Calculated properties

optB88-vdW predicts that NbRuIrCo [Pmmm] has an atomic volume of 14.1 A^3/atom.
r2SCAN predicts that ScCo<sub>2</sub>CSi [Fmm2] has a lattice parameter a of 5.020 Å, a b of 5.019 Å, a lattice parameter c of 8.765 Å, a D<sub>calc</sub> of 6.104 g/cc, a nearest-neighbor distance averaged over all atoms of 2.158 Å and an average distance between C and its 5 nearest neighbours of 2.044 Å.